1. 3C-SiC (F4̄3m), substitutional Ag impurity at the Si site, spin state with total moment 3 μB for defect charge 0 and 2 μB for defect charge -1: DD-r2SCAN + one-dimensional multiphonon theory with HSE06 coupling (remark: the spin is unsure; other routes probably dominate; such values missed their lab check badly, and real capture can be far faster) direct multiphonon capture cross-section at 300 K (hole capture at charge -1) 5.5e-24 cm²
2. Si, N interstitial neighboring the C interstitial, spin state with total moment 1 μB for defect charge 0 and 0 μB for defect charge -1: r2SCAN + one-dimensional multiphonon theory with HSE06 coupling (remark: other routes probably dominate; such values missed their lab check badly, and real capture can be far faster) direct multiphonon capture cross-section at 300 K (electron capture at charge 0) 3.9e-15 cm²
3. β-Si₃N₄, substitutional P impurity at the Si site neighboring a substitutional Ge impurity at the Si site, total magnetic moment 1 μB for q = 0 and 0 μB for q = -1, metastable configuration at q = 0: r2SCAN + one-dimensional multiphonon theory with HSE06 coupling (remark: one charge is never the lowest (negative U); it has rearranged away from the named sites; one vibration describes it poorly; such values missed their lab check badly, and real capture can be far faster) direct multiphonon capture cross-section at 300 K (electron capture at charge 0) 1.9e-14 cm²